Computed values

Q: What does r²SCAN+U give for TiVO$_3$ (R$\bar{3}$, rhombohedral)?
A: The shear elastic modulus is 89 GPa and the Young's modulus of elasticity is 231 GPa.

Task: estimate the r²SCAN+rVV10 result for gamma-In$_2$Se$_3$.
Answer: shear elastic modulus 14 GPa and Young's modulus of elasticity 35 GPa

Q: What does r²SCAN give for MgPd$_3$O$_7$ (R$\bar{3}$, rhombohedral)?
A: The shear elastic modulus is 38 GPa and the Young's modulus of elasticity is 101 GPa.

Task: estimate the r²SCAN result for AgGa$_2$Si$_2$As$_5$ (Cc, monoclinic).
Answer: shear elastic modulus 41 GPa and Young's modulus of elasticity 104 GPa

Task: estimate the r²SCAN+rVV10 result for Li$_2$PbSnBi$_4$Sb$_2$ (R3m, rhombohedral).
Answer: shear elastic modulus 20 GPa and Young's modulus of elasticity 50 GPa

Q: What does r²SCAN+rVV10 give for Y2BiTe4 (Imma)?
A: The shear elastic modulus is 19 GPa and the Young's modulus of elasticity is 50 GPa.

Q: What does r²SCAN+U give for Ba$_4$SrFeRu$_2$O$_{12}$ (P4, tetragonal)?
A: The shear elastic modulus is 58 GPa and the Young's modulus of elasticity is 148 GPa.

Task: estimate the r²SCAN result for SrGaP (Pnma, orthorhombic).
Answer: shear elastic modulus 21 GPa and Young's modulus of elasticity 53 GPa

Q: What does r²SCAN+rVV10 give for SiS (Cmc2$_1$, orthorhombic)?
A: The shear elastic modulus is 22 GPa and the Young's modulus of elasticity is 54 GPa.

Q: What does r²SCAN give for HfTa$_2$Nb$_5$ (P4/mmm, tetragonal)?
A: The shear elastic modulus is 36 GPa and the Young's modulus of elasticity is 101 GPa.

Q: What does r²SCAN+U give for La4Gd4Cu4ZrTiO20 (P-1)?
A: The shear elastic modulus is 66 GPa and the Young's modulus of elasticity is 171 GPa.

Task: estimate the r²SCAN+rVV10 result for CoAl$_3$O$_6$ (R3, rhombohedral).
Answer: shear elastic modulus 165 GPa and Young's modulus of elasticity 410 GPa

Q: What does r²SCAN+rVV10 give for KBe4AlAsP3 (Imm2)?
A: The shear elastic modulus is 39 GPa and the Young's modulus of elasticity is 96 GPa.

Q: What does r²SCAN+rVV10 give for GeS$_2$ (P4$_2$/nmc, tetragonal)?
A: The shear elastic modulus is 19 GPa and the Young's modulus of elasticity is 49 GPa.
In the lab, GeS2 (amorphous) shows a shear modulus of 6.06 GPa (glass, listed for glass transition range) and a Young's modulus of 20 GPa.

Task: estimate the r²SCAN+U result for Ag$_3$NiCoMnO$_6$ (C2, monoclinic).
Answer: shear elastic modulus 48 GPa and Young's modulus of elasticity 131 GPa

Q: What does r²SCAN give for CsSi$_8$H (P2$_1$/m, monoclinic)?
A: The shear elastic modulus is 37 GPa and the Young's modulus of elasticity is 90 GPa.

Task: estimate the r²SCAN result for Mg$_5$Ga$_6$O$_{14}$ (P$\bar{1}$, triclinic).
Answer: shear elastic modulus 103 GPa and Young's modulus of elasticity 259 GPa

Task: estimate the r²SCAN+rVV10 result for Sc$_4$Pd (I4/mmm, tetragonal).
Answer: shear elastic modulus 39 GPa and Young's modulus of elasticity 100 GPa

Task: estimate the r²SCAN+U result for CsTlTi$_4$V$_6$O$_{24}$ (P2$_1$, monoclinic).
Answer: shear elastic modulus 41 GPa and Young's modulus of elasticity 104 GPa

Q: What does r²SCAN give for Ta$_3$WSe$_2$ (P4mm, tetragonal)?
A: The shear elastic modulus is 32 GPa and the Young's modulus of elasticity is 83 GPa.

Q: What does r²SCAN give for BaSnP$_2$S$_6$ (P2$_1$, monoclinic)?
A: The shear elastic modulus is 13 GPa and the Young's modulus of elasticity is 32 GPa.

Task: estimate the r²SCAN result for Ti$_3$Sn$_{11}$O$_7$ (P2$_1$, monoclinic).
Answer: shear elastic modulus 35 GPa and Young's modulus of elasticity 86 GPa

Q: What does r²SCAN give for PdBe2 (R-3m)?
A: The shear elastic modulus is 70 GPa and the Young's modulus of elasticity is 184 GPa.

Task: estimate the r²SCAN result for Sr$_2$La$_2$Ge$_2$O$_9$ (P2$_1$/c, monoclinic).
Answer: shear elastic modulus 43 GPa and Young's modulus of elasticity 112 GPa